Simulation summary

crystal	space group	theory	remark	enthalpy of formation [eV/atom]
Ba2Ca2Zn2BiAs3	Cm	PBEsol	-	-0.9
W<sub>3</sub>Te<sub>5</sub>S	Cm	HSE06	doubtful: it includes the strain energy of another functional's geometry	-0.2
LaYNi<sub>4</sub>In<sub>2</sub> intermetallic	P-6m2	PBEsol	-	-0.4
wolframite-type indium orthotantalate	-	HSE06	-	-2.4